Computed values

ZrIr2 on AlP(001) by r²SCAN => specific interfacial energy 0.72 J/m2
NiSi contact to Ge(001) by r²SCAN => specific interfacial energy 1.28 J/m2
NbAl3 on c-BN(110) by r²SCAN => specific interfacial energy 3.39 J/m2
Ti3Ir contact to InAlAs2(110) by r²SCAN => specific interfacial energy 0.09 J/m2